Computed values

bare Cu(110) surface, MoCl5 adsorbed on a full inhibitor layer of (dimethylamino)trimethylsilane (bound by SiMe3(NMe2) → SiC5H14N* + ½ H2; 1.9 per nm²), less one molecule per cell,, cell footprint 1.08 nm²; r²SCAN+rVV10 (remark: not checked against measurements; the inhibitors move aside, over an unknown barrier); molecular adsorption energy (negative if bound) -5.48 eV
bare W(110) surface, H2O adsorbed on a full inhibitor layer of HCOOH (bound by HCOOH → CHO2* + ½ H2; 7.4 per nm²), cell footprint 1.48 nm²; optB88-vdW//r²SCAN+rVV10 (remark: r2SCAN+rVV10 missed its lab check on layers' densities and losses); molecular adsorption energy (negative if bound) -0.59 eV
amorphous Ta2O5 with 4.7 OH per nm², carrying the product of O-H* + Mo(NMe2)4 → O-Mo(NMe2)3* + HNMe2 (with further changes of bonds), H2 adsorbed, cell footprint 1.27 nm²; HSE06-D3(BJ)//r²SCAN+rVV10 (remark: not checked against measurements; one patch of a glass that a learned potential made; the precursor's own reaction is doubtful; the slab has a lower form); molecular adsorption energy (negative if bound) -0.17 eV
hydroxylated wz-ZnO(0001) slab with a bridging OH surface density of 5.6 nm⁻², bis(ethylcyclopentadienyl)ruthenium adsorbed on a full inhibitor layer of (dimethylamino)trimethylsilane (bound by SiMe3(NMe2) + H* → SiC3H9* + C2H7N; 2.8 per nm²), cell footprint 1.44 nm²; r²SCAN+rVV10 (remark: not checked against measurements; the polar slab has an unscreened field); molecular adsorption energy (negative if bound) -0.51 eV
clean TiN(100), MoCl5 adsorbed on a full inhibitor layer of benzoic acid (bound by PhCOOH → C7H5O2* + ½ H2; 5.6 per nm²), less one molecule per cell,, cell footprint 1.78 nm²; optB88-vdW//r²SCAN+rVV10 (remark: not checked against measurements; the adsorbed precursor is ionized, so this holds only at about one per cell); molecular adsorption energy (negative if bound) -1.85 eV
amorphous MoO3 with 4.1 OH per nm² (a model of molybdenum's native oxide), carrying the product of Ru(cymene)(chd) → Ru(cymene)* + chd, H2 adsorbed, 1.46 nm² cell; HSE06-D3(BJ)//r²SCAN+rVV10 (remark: not checked against measurements; includes a rearrangement of the surface; one patch of a glass that a learned potential made; the precursor's own reaction is doubtful); molecular adsorption energy (negative if bound) -0.73 eV
bare Ru(0001) surface, TiBr4 adsorbed on a full inhibitor layer of aniline (bound by aniline → C6H6N* + ½ H2; 1.9 per nm²), less one molecule per cell,, cell footprint 1.57 nm²; r²SCAN+rVV10 (remark: not checked against measurements; a better pose may have been missed); molecular adsorption energy (negative if bound) -1.40 eV
aminated (001) facet of monoclinic HfO2 with bridge sites occupied by NH2 at 3.8 groups/nm² and OH at 3.8 groups/nm², MoCl5 adsorbed, cell footprint 1.06 nm²; optB88-vdW//r²SCAN+rVV10 (remark: not checked against measurements; the adsorbed molecule has a nearly broken bond; the slab has a lower form); molecular adsorption energy (negative if bound) -1.75 eV
product state of O-H* + CoCp(CO)2 → O-Co(CO)2* + CpH on a-Al2O3 at 7.2 OH nm⁻², H2 adsorbed, cell footprint 1.11 nm²; r²SCAN+rVV10 (remark: not checked against measurements; one patch of a glass that a learned potential made; the slab has a lower form); molecular adsorption energy (negative if bound) -0.11 eV
hydroxylated SiO2(101) in the α-cristobalite phase with 4.9 single (Q³) silanol sites per nm², tetrakis(ethylmethylamido)hafnium adsorbed, cell footprint 1.63 nm²; rev-vdW-DF2//r²SCAN+rVV10 (remark: not checked against measurements); molecular adsorption energy (negative if bound) -1.08 eV
(110) face of molybdenum with a half monolayer of atomic oxygen adsorbed in threefold hollow positions (2×1 periodicity), bis(ethylcyclopentadienyl)ruthenium adsorbed on a full inhibitor layer of butanethiol (bound by BuSH → C4H9S* + ½ H2; 5.0 per nm²), less one molecule per cell,, cell footprint 1.82 nm²; r²SCAN+rVV10 (remark: not checked against measurements; a better pose may have been missed; the reference layer relaxed to a lower form); molecular adsorption energy (negative if bound) -0.65 eV
Cu native-oxide surrogate, Cu2O(100) with 5.6 bridging OH per square nanometer, bis(ethylcyclopentadienyl)ruthenium adsorbed on a full inhibitor layer of 3-hexyne (bound by hexyne + H* → C6H11*; 2.8 per nm²), less one molecule per cell,, cell footprint 1.43 nm²; optB88-vdW//r²SCAN+rVV10 (remark: not checked against measurements); molecular adsorption energy (negative if bound) -1.32 eV
Si(110):H with one Si–H bond per top-layer atom, Ge2H6 adsorbed, cell footprint 1.25 nm²; HSE06-D3(BJ)//r²SCAN+rVV10 (remark: not checked against measurements); molecular adsorption energy (negative if bound) -0.37 eV
clean NiAl(110), tricarbonyl(trimethylenemethane)ruthenium adsorbed, cell footprint 0.92 nm²; RPBE//r²SCAN+rVV10 (remark: not checked against measurements; the adsorbed molecule has a nearly broken bond); molecular adsorption energy (negative if bound) 0.91 eV
(2×1)-reconstructed Si0.5Ge0.5(100) with each dimer atom capped by one Cl, SiCl4 adsorbed, cell footprint 1.22 nm²; r²SCAN+rVV10 (remark: not checked against measurements; one random arrangement of the alloy); molecular adsorption energy (negative if bound) -0.29 eV
bare cubic TaN(100), distorted, tetrakis(dimethylamido)hafnium adsorbed on a full inhibitor layer of 3-hexyne (bound by hexyne → C6H9* + ½ H2; 3.2 per nm²), less one molecule per cell,, 1.54 nm² cell; optB88-vdW//r²SCAN+rVV10 (remark: not checked against measurements; its electronic state is in doubt; the ideal slab's distortion is peculiar to this cell); molecular adsorption energy (negative if bound) -1.24 eV